DFT results

| compound | system | method | remark | Bader charge of Ti with the core hole (hole charge included) [e] |
|---|---|---|---|---|
| chlorinated rutile TiO2(110), with 2.6 terminal Cl and 2.6 bridging Cl per nm² | surface Ti atom (bonded to 5 O, and to S of the adsorbate; 2.6 Å below the adsorbate-free surface's top heavy atom) beside intact adsorbed EtSH, adsorbate coverage of 0.87 per nm² | r²SCAN on r²SCAN+rVV10 geometries | less sure, as electrons probably drifted into a level that the hole pulls down | 2.04 |